compound & symmetry & functional & remark & result \\
\hline
NbRb2SCl5 & P4mm, tetragonal & r²SCANh & - & computed minimum direct energy gap 2.02 eV; density 2.94 g/cm3; energy relative to the most stable decomposition products 85 meV/atom \\
CrKCl3 & P21/c, monoclinic & r²SCAN+U+rVV10 & - & volume per atom 23.9 Å³ per atom \\
SBr2 & I-4, tetragonal & r²SCAN+D4 & - & density 2.96 g/cm3; energy relative to the most stable decomposition products 125 meV/atom \\
MoCu2O5 & Cm, monoclinic & r2SCAN & - & total magnetic moment per atom 0.00 Bohr magnetons per atom \\
Mg2Na2OS2 & I4/mmm, tetragonal & r²SCAN+rVV10 & - & computed minimum direct energy gap 4.03 eV \\
SnTiCuS4 & Imma, orthorhombic & r2SCAN & the magnetic order is undecided & maximum local magnetic moment 0.37 Bohr magnetons; Js 0.00 T; E(lowest non-FM order) − E(FM) -2 meV per magnetic atom \\
B19 TiPd & Pmma & r2SCAN & - & formation enthalpy -0.55 eV/atom \\
Mn10O9 & P-4, tetragonal & r2SCAN & - & volume per atom 12.8 Å³ per atom \\